{"formula": "monoclinic Al2InGaSe2S2", "sg": "#8", "xc": "r2SCAN+D3(BJ)", "crystal density [g/cm³]": 3.921, "avg. NN distance rNN [Å]": 2.363, "lattice parameter a [Å]": 10.41, "unit cell dimension b [Å]": 3.754, "lattice parameter β (conventional cell) [deg]": 107.7, "average bond length from In to its 4 closest atoms [Å]": 2.625}
{"formula": "cubic Zn3PbS4", "sg": "#221", "xc": "DFT-r2SCAN", "crystal density [g/cm³]": 5.818, "avg. NN distance rNN [Å]": 2.667, "lattice parameter a [Å]": 5.333, "average bond length from Pb to its 6 closest atoms [Å]": 2.667, "average bond length from Zn to its 6 closest atoms [Å]": 2.667}
{"formula": "monoclinic Mg2SnGeO6", "sg": "#12", "xc": "DFT-HSE06", "crystal density [g/cm³]": 5.599, "avg. NN distance rNN [Å]": 1.974, "lattice parameter a [Å]": 9.564, "unit cell dimension b [Å]": 2.903, "c [Å]": 7.197, "lattice parameter β (conventional cell) [deg]": 94.33}
{"formula": "triclinic In2Al3GaN2As4", "sg": "#1", "xc": "DFT-PBEsol", "crystal density [g/cm³]": 5.022, "avg. NN distance rNN [Å]": 2.151, "lattice parameter a [Å]": 6.532, "unit cell dimension b [Å]": 6.532, "c [Å]": 6.622, "mean nearest-neighbour distance of Al [Å]": 1.916}
{"formula": "tetragonal HfVN2", "sg": "#123", "xc": "DFT-r2SCAN", "crystal density [g/cm³]": 10.35, "avg. NN distance rNN [Å]": 2.177, "average bond length from Hf to its 6 closest atoms [Å]": 2.177, "average bond length from V to its 6 closest atoms [Å]": 2.177}
{"formula": "ZrMn3In6", "sg": "Pm", "xc": "DFT-r2SCAN", "crystal density [g/cm³]": 7.625, "avg. NN distance rNN [Å]": 2.971, "lattice parameter a [Å]": 6.901, "unit cell dimension b [Å]": 4.302, "c [Å]": 6.932, "lattice parameter β (conventional cell) [deg]": 91.18}
{"formula": "tetragonal CrCoNi2S4", "sg": "#111", "xc": "DFT-r2SCAN", "remark": "doubtful", "crystal density [g/cm³]": 4.251, "avg. NN distance rNN [Å]": 2.187, "average bond length from Ni to its 4 closest atoms [Å]": 2.217, "average bond length from Co to its 4 closest atoms [Å]": 2.226}
{"formula": "hexagonal Zr3Ti3CoS2", "sg": "#189", "xc": "DFT-r2SCAN", "crystal density [g/cm³]": 6.157, "avg. NN distance rNN [Å]": 2.581, "lattice parameter a [Å]": 6.975, "c [Å]": 3.459, "average bond length from S to its 9 closest atoms [Å]": 2.707}
{"formula": "TiMo2W3PtAl", "sg": "P1", "xc": "DFT-r2SCAN", "crystal density [g/cm³]": 13.58, "avg. NN distance rNN [Å]": 2.541, "lattice parameter a [Å]": 4.971, "unit cell dimension b [Å]": 4.978, "c [Å]": 5.007, "average bond length from Mo to its 14 closest atoms [Å]": 2.898}
{"formula": "orthorhombic Ta14SiGe", "sg": "#65", "xc": "DFT-r2SCAN", "crystal density [g/cm³]": 15.47, "avg. NN distance rNN [Å]": 2.827, "lattice parameter a [Å]": 6.567, "unit cell dimension b [Å]": 13.12, "c [Å]": 6.563, "average bond length from Ge to its 8 closest atoms [Å]": 2.855}
{"formula": "monoclinic TaAg3Pt", "sg": "#8", "xc": "DFT-r2SCAN", "crystal density [g/cm³]": 13.89, "avg. NN distance rNN [Å]": 2.732, "lattice parameter a [Å]": 8.908, "unit cell dimension b [Å]": 3.901, "c [Å]": 6.520, "lattice parameter β (conventional cell) [deg]": 132.4}
{"formula": "Ba3SrCu2As2O2", "sg": "Pm", "xc": "DFT-HSE06", "crystal density [g/cm³]": 5.626, "avg. NN distance rNN [Å]": 2.362, "lattice parameter a [Å]": 6.935, "unit cell dimension b [Å]": 4.177, "c [Å]": 8.663, "lattice parameter β (conventional cell) [deg]": 108.0}